Simulation summary

We ran r2SCAN+rVV10 on Bi16FeGe16Te47 [P1, triclinic] and found that its V/N is 33.6 Å3/atom.